Computed values

Within r2SCAN meta-GGA, the trigonal Zr₉O₂N₄ (01-14) surface (P-3c1, trigonal) is found to have a work function φ of 2.95 eV.

Within HSE06 hybrid DFT, La3ZnAlSeS6 (P21) is found to have a calculated minimum vertical gap between the valence and conduction bands of 3.33 eV and a calculated band gap including spin-orbit coupling of 3.06 eV.